Calculated properties

r²SCAN run on water molecule added to amorphous gallium–zinc oxide (Ga:Zn = 1:2), either intact or as two hydroxyl groups, at a site beside a void where it rests at charge 0 as two hydroxyls, with O bonded to Ga at 1.90 Å, Zn at 2.03 Å, Zn at 2.44 Å, and O bonded to Zn at 1.99 Å, Zn at 2.05 Å, Zn at 2.36 Å (remark: a learned potential made the glass; not checked against measurements, and a related check on crystals missed; one site in one model) finished: energy of the dissociated state (two OH groups) relative to the molecular state = -0.35 eV